Calculated properties

When Cs<sub>2</sub>Si<sub>2</sub>Te<sub>2</sub>S<sub>3</sub> (P2<sub>1</sub>3) is calculated with r²SCAN+rVV10, the bulk modulus is 11 GPa.

We ran r²SCAN on BeSiS3 (P42/mcm) and found that its bulk modulus is 56 GPa.

When WFe<sub>2</sub>O<sub>5</sub> (Cc) is calculated with r²SCAN+U, the bulk modulus is 138 GPa.

We ran r²SCAN on HoScGa (Pnma) and found that its bulk modulus is 69 GPa.

When TaHfGeAs<sub>3</sub> (Pmm2) is calculated with GGA-PBEsol, the bulk modulus is 137 GPa.

When NiCo<sub>4</sub>TiHf<sub>4</sub>CaSb<sub>6</sub> (P3m1) is calculated with r²SCAN, the bulk modulus is 114 GPa.

We ran r²SCAN on InCdPS (P3m1) and found that its bulk modulus is 64 GPa.

We ran r²SCAN+rVV10 on RuAlSbS<sub>2</sub> (Pca2<sub>1</sub>) and found that its bulk modulus is 114 GPa.

When V<sub>2</sub>CrFe<sub>2</sub>LiO<sub>8</sub> (P4<sub>3</sub>2<sub>1</sub>2) is calculated with r²SCAN+U, the bulk modulus is 179 GPa.

When Ni3ZnAl2 (P4/mmm) is calculated with r²SCAN, the bulk modulus is 174 GPa.

When Bi<sub>4</sub>Hf<sub>3</sub>CsAs (P6/mmm) is calculated with r²SCAN, the bulk modulus is 28 GPa.

When ordered Ra<sub>2</sub>BaHf<sub>2.5</sub>Ti<sub>0.5</sub>O<sub>9</sub> (C2/m) is calculated with r²SCAN, the bulk modulus is 169 GPa.

We ran r²SCAN+rVV10 on BaGe<sub>2</sub>PN<sub>5</sub> (Pna2<sub>1</sub>) and found that its bulk modulus is 145 GPa.

When CuNiSe2 (P-3m1) is calculated with r²SCAN, the bulk modulus is 98 GPa.

When Cr<sub>2</sub>SrO<sub>4</sub> (Pnma) is calculated with r²SCAN, the bulk modulus is 183 GPa.

When Nb<sub>2</sub>TaO<sub>6</sub> (P4<sub>2</sub>/mnm) is calculated with r²SCAN, the bulk modulus is 243 GPa.